DFT results

- Cd4SnSe5(100) slab (#139), 4.0 Å film: r2SCAN mean NN distance 2.635 Å, slab thickness d between the centres of the outermost atoms 2.934 Å, shortest interatomic distance 2.582 Å
- Ba2HgSbBi (Cmc21), (100) surface, 9.8 Å film: PBEsol calculated band gap 0.78 eV
- MgHg3Zn2S6 (#8), Al(Zn) (site 1 of 2), 1 in 6: HSE06 calculated largest energy gap near the Fermi level 1.616 eV, calculated energy gap between occupied and unoccupied states 0.000 eV
- KRbAg2O4 (#38): PBEsol (remark: doubtful) directional harmonic mean hole mass ⟨1/mh*⟩⁻¹ 4.242 m₀